Computed values

bare (0001)-oriented ruthenium surface, ordered monolayer of the carboxylic acid C7HF5O2 (R-COOH → RCOO* + ½ H2, R = pentafluorophenyl) by r2SCAN+rVV10 on rev-vdW-DF2 geometries (remark: this kind of calculation missed its lab check) → packing density with the lowest energy per molecule among 2.65, 3.17 and 3.97 3.97 molecules/nm²
bare tetragonal SrTiO3(001), TiO2-ended, ordered monolayer of the amine C8H19N (R-NH2 → RNH2*, R = octyl) by rev-vdW-DF2 (remark: this kind of calculation missed its lab check) → grafting density that minimizes the energy per molecule (candidates 3.3 and 4.95) 3.30 molecules/nm²
adsorbate-free NiAl(110), ordered monolayer of the amine C8H19N (R-NH2 → RNH2*, R = octyl) by optB88-vdW on rev-vdW-DF2 geometries (remark: this kind of calculation missed its lab check) → grafting density that minimizes the energy per molecule (candidates 3.46 and 4.33) 3.46 molecules/nm²
clean (1-102) facet of α-phase Al₂O₃, ordered monolayer of the carboxylic acid C5H10O2 (R-COOH → RCOO* + H*, R = butyl, H* on a surface anion) by BEEF-vdW on rev-vdW-DF2 geometries (remark: this kind of calculation missed its lab check) → grafting density that minimizes the energy per molecule (candidates 2.74 and 4.11) 4.11 molecules/nm²
bare monoclinic ZrO2(-111), ordered monolayer of the carboxylic acid C13H10O2 (R-COOH → RCOO* + H*, R = biphenyl-4-yl, H* on a surface anion) by r2SCAN+rVV10 on rev-vdW-DF2 geometries (remark: this kind of calculation missed its lab check) → grafting density that minimizes the energy per molecule (candidates 2.25 and 4.51) 2.25 molecules/nm²
clean rutile GeO₂(110), ordered monolayer of the sulfonic acid C10H5F17O3S (R-SO3H → RSO3* + H*, R = 1H,1H,2H,2H-perfluorodecyl, H* on a surface anion) by r2SCAN+rVV10 on rev-vdW-DF2 geometries (remark: this kind of calculation missed its lab check; sensitive to the slab's thickness) → packing density with the lowest energy per molecule among 2.24, 2.8 and 3.74 2.24 molecules/nm²
hydroxylated monoclinic HfO₂(001) at a bridging-OH density of 7.6 nm⁻², ordered monolayer of the silanetriol C10H7F17O3Si (O-H* + R-Si(OH)3 → O-Si(OH)2R* + H2O, R = 1H,1H,2H,2H-perfluorodecyl) by BEEF-vdW on rev-vdW-DF2 geometries (remark: this kind of calculation missed its lab check; the silanes aren't cross-linked) → grafting density that minimizes the energy per molecule (candidates 2.53 and 3.79) 3.79 molecules/nm²
wurtzite ZnO, clean (10-10) surface, ordered monolayer of the amine C4H11N (R-NH2 → RNH2*, R = butyl) by optB88-vdW on rev-vdW-DF2 geometries (remark: this kind of calculation missed its lab check) → packing density with the lowest energy per molecule among 2.98, 3.98 and 4.47 2.98 molecules/nm²
bare (111)-oriented aluminum surface, ordered monolayer of the thiol C11H25NS (R-SH → RS* + ½ H2, R = 11-aminoundecyl) by r2SCAN+rVV10 on rev-vdW-DF2 geometries (remark: this kind of calculation missed its lab check) → packing density with the lowest energy per molecule among 3.63, 4.15 and 4.84 3.63 molecules/nm²
bare (111)-oriented nickel surface, ordered monolayer of the phosphonic acid C7H9O3P (R-PO(OH)2 → RPO3H* + ½ H2, R = benzyl) by rev-vdW-DF2 (remark: this kind of calculation missed its lab check) → packing density with the lowest energy per molecule among 3.21, 3.85 and 4.81 3.21 molecules/nm²
adsorbate-free hexagonal-phase La₂O₃(0001), ordered monolayer of the sulfonic acid C12H26O3S (R-SO3H → RSO3* + H*, R = dodecyl, H* on a surface anion) by BEEF-vdW on rev-vdW-DF2 geometries (remark: this kind of calculation missed its lab check; at one density or more, includes a rearrangement of the surface) → packing density with the lowest energy per molecule among 2.99, 3.74 and 4.99 3.74 molecules/nm²
bare (111)-oriented platinum surface, ordered monolayer of the alcohol C8H18O (R-OH → RO* + ½ H2, R = octyl) by optB88-vdW on rev-vdW-DF2 geometries (remark: this kind of calculation missed its lab check) → packing density with the lowest energy per molecule among 3.75, 4.28 and 5 3.75 molecules/nm²